Calculated properties

WAs2 [C2/m], neutral Au interstitial, 36-atom cell by DFT-PBEsol → density of states within about 0.4 eV of the Fermi level 0.381 states/eV per atom
CsMgH3 [R-3m, #166], Ca(Mg) defect (site 1 of 2), 8.33% Ca substitution by hybrid DFT (HSE06) → calculated widest gap near the Fermi level 3.576 eV, calculated gap between filled and empty levels 3.576 eV
Ta8Pd(100) surface [I4/mmm, #139], 4.8 Å thick layer by DFT-PBEsol → calculated band gap 0.00 eV
Co3AuSn2(10-10) surface [P-3m1, #164], 7.5 Å thick layer by r2SCAN+rVV10 → net moment 0.93 μB per atom
TiNbMo2N4 [P-6m2, #187] by hybrid DFT (HSE06) → density of states within about 0.4 eV of the Fermi level 0.290 states/eV per atom
TaRu3Al2(110) surface [P4/mmm, #123], 4.3 Å thick layer by hybrid DFT (HSE06) → work function 4.64 eV
Mn5Fe3 [Cmmm], neutral N interstitial, 32-atom cell by DFT-PBEsol (remark: doubtful) → density of states within about 0.4 eV of the Fermi level 1.116 states/eV per atom, spin polarisation near the Fermi level -13.98 %, net spin moment of the cell 0.425 μB, largest spin moment on one atom 1.497 μB
SnNb2MoS8 [P3m1, #156], neutral Va(S) defect (site 7 of 8), supercell of 36 atoms by rMS-RPBEl (remark: doubtful: the cells may be in different spin or electronic states, so their differences needn't come from the stated change) → density of states within about 0.4 eV of the Fermi level 0.489 states/eV per atom, spin polarisation near the Fermi level 5.59 %, net spin moment of the cell 1.929 μB, largest spin moment on one atom 0.517 μB
LuAlSi [Cmcm] by MACE-MPA-0 (machine-learned potential) → volume 18.5 Å³ per atom
TaNb14Sb [P4/mmm], neutral Nb vacancy (site 5 of 5), 32-atom cell by DFT (r2SCAN) → density of states within about 0.4 eV of the Fermi level 1.077 states/eV per atom
Mn3Co(110) surface [P4/mmm, #123], 7.9 Å thick layer by DFT (r2SCAN) → density of states within about 0.2 eV of the Fermi level 0.602 states/eV per atom, spin polarisation near the Fermi level -56.84 %, largest spin moment on one atom 4.183 μB
corundum-type In2O3 [R-3c, #167], Sr(In) defect, 1/16 substitution by r2SCAN+D3(BJ)-ATM → substitution energy 0.13 eV
La2YLuO6 [R3, #146], neutral O(i) defect, 30-atom simulation cell, with respect to the elemental phases by DFT-PBEsol → defect formation energy 0.32 eV
Pd2Sn2Te5Se3 [P1] by DFT (LDA) → density of states within about 0.4 eV of the Fermi level 0.513 states/eV per atom
SrLa7 [Immm, #71] by DFT (r2SCAN) → energy of formation 0.04 eV per atom
AuAg5In2 [Pbam, #55], neutral Va(Au) defect, 32-atom simulation cell, with respect to the elemental phases by DFT-PBEsol → defect formation energy 0.85 eV
HfTi2CrC4 [P-1], O substituting for C (next to 2 Cr, 1 Hf and 3 Ti), 1 in 16 by hybrid DFT (HSE06) → density of states within about 0.4 eV of the Fermi level 0.174 states/eV per atom, spin polarisation near the Fermi level 39.95 %, net spin moment of the cell 8.3 μB, largest spin moment on one atom 2.256 μB
CaScAuTe3 [P21/m, #11] by DFT-PBEsol → shear modulus (Hill average) 22.76 GPa, Young's modulus (Hill average) 58.27 GPa, Poisson's ratio (Hill average) 0.280, longitudinal speed of sound in a polycrystal 3.261 km/s, transverse speed of sound in a polycrystal 1.803 km/s, elastic Debye temperature 201.2 K
UB2C(001) surface [Pmma, #51], 8.1 Å thick layer by rVV10+SOC → density of states within about 0.2 eV of the Fermi level 1.490 states/eV per atom
Cs2GeCl5I [I4mm, #107] by hybrid DFT (HSE06) → mean electron mass 0.59 electron masses
In3Al2P3Sb2(11-20) surface [R3m, #160], 8.4 Å thick layer by HSEsol → ionization potential 5.40 eV
CdSe(100) surface [Pmmn, #59], 4.3 Å thick layer by HISS (remark: doubtful: it includes the strain energy of another functional's geometry) → surface energy 0.26 J/m²
Fe5Co7 [P3m1, #156], Mn(Co) defect (site 7 of 7), 4.76% Mn substitution by DFT (r2SCAN) → lattice constant a 2.488 Å, lattice constant c 25.46 Å, mean distance from the doped site to its 12 nearest neighbours 2.560 Å, change in volume per atom 0.505 %
RbK3Au2Sb2 [Pm, #6], neutral Va(Rb) defect, 32-atom simulation cell, with respect to the elemental phases by SevenNet-l3i5 (machine-learned potential) → defect formation energy 0.73 eV
Ba7Sb4O [C2/m, #12], neutral Va(Ba) defect (site 4 of 4), 36-atom simulation cell, with respect to the elemental phases by r2SCAN+rVV10 (remark: doubtful: it includes the strain energy of another functional's geometry) → defect formation energy 3.55 eV
Zr4Cu3AuIn4 [P-43m] by DFT (r2SCAN) → energy of formation -0.39 eV per atom
NaCu3ZrSe2S2 [Cmm2, #35] by DFT-PBEsol → energy of formation -0.73 eV per atom
Au2Zn3Sn2 [P63/mmc], neutral O interstitial, 42-atom cell by hybrid DFT (HSE06) → density of states within about 0.4 eV of the Fermi level 0.267 states/eV per atom
CoNiCu2 [R-3m], (11-20) surface, 3.7 Å film by hybrid DFT (HSE06) → calculated band gap 0.00 eV
Mg4ZnCdO6 [C2] by GAM → volume 10.6 Å³ per atom
Cu3NbS2Te2 [Cmm2], O substituting for S, 1 in 8 by r2SCAN+rVV10 → substitution energy -0.60 eV
Pb8Cd2SeS5Te4 [Cm, #8] by r2SCAN+rVV10 (remark: doubtful: it includes the strain energy of another functional's geometry) → energy of mixing from Pb4CdSe3Te2 and Pb4CdS3Te2 in the R-3m structure 3.005 meV/atom